Task: estimate the DD-PBE0 on HSE06 geometries result for Au at the Si position in 3C-carborundum [F-43m] (3C polytype, charge 0, spin 3/2, about Td symmetry, nucleus: Si with 4 C at 1.85 to 1.89 Å, 3.12 Å from the atom with the most spin, mean of 12 alike) (remark: the isotropic part lacks core polarization).
Answer: isotropic ²⁹Si hyperfine coupling a 3.28 MHz and axial ²⁹Si hyperfine coupling b (A∥ = a + 2b) -0.27 MHz